Calculated properties

| formula | case | functional | remark | result |
|---|---|---|---|---|
| a-HfO2 (F coverage: 6.7 nm⁻²) | reaction F* + Hf(NMe2)4 → NMe2* + HfF(NMe2)3 (Hf(NMe2)4 = tetrakis(dimethylamido)hafnium), 1.19 nm² surface unit cell, gas-phase pressure of 10 Pa | transition-state theory on optB88-vdW//r2SCAN+rVV10 | r2SCAN+rVV10 missed its lab check on sticking probabilities; crowded by its periodic images; one patch of a glass that a learned potential made; the slab has a lower form | Arrhenius E_a of the reaction from the adsorbed state at 250 °C 0.58 eV; log10 of the rate constant from the adsorbed state in s⁻¹ at 250 °C 6.9; log10 of the reverse rate constant in s⁻¹ at 250 °C 9.5; base-10 logarithm of the per-site forward rate in s⁻¹ at 250 °C, assuming no reverse reaction 4.1 |
| bare TiN(100) | tricarbonyl(trimethylenemethane)ruthenium adsorbed on a full inhibitor layer of (dimethylamino)dimethyl(octyl)silane (bound by SiMe2(nOct)(NMe2) → SiC12H28N* + ½ H2; 1.1 per nm²), 1.78 nm² cell | r2SCAN+rVV10 | - | d(C_mol···H_inh), shortest 2.57 Å; z-position of the precursor Ru relative to the top heavy atom of the undisturbed layer 1.5 Å; net Bader charge on the adsorbed molecule -0.02 e |